Calculated properties

Crystal; System; Method; Remark; Distance between the attacked In and the leaving O [angstrom]; In–O distance (attacked atom to the molecule's O) [angstrom]; O–H distance (O from the molecule, H the transferred atom) [angstrom]; Distance of the transferred hydrogen atom from the leaving oxygen atom [angstrom]
a-In2O3; reaction In-O + H2O → In-OH + H-O of one molecule with one In-O bond, at one 2.07 Å bond picked for a low transition state and for a low product, with the attacked In bonded to 5 O, and the leaving O to 3 In at angles of 90° and 143° to the bond, at the transition state; r2SCAN+rVV10; "a learned potential made the glass; other bonds change too; the attacked bond doesn't fully break; a higher saddle may lie on the way"; 2.35; 2.61; 1.30; 1.07
amorphous InGaZnO4; reaction In-O + H2O → In-OH + H-O of one molecule with one In-O bond, at one 2.09 Å bond picked as typical, with the attacked In bonded to 5 O, and the leaving O to 1 Ga, 1 Zn and 1 In at angles of 102° and 137° to the bond, with the molecule beside it, before it reacts; r2SCAN+rVV10; "a learned potential made the glass; other bonds change too"; 2.15; 4.00; 1.03; 1.51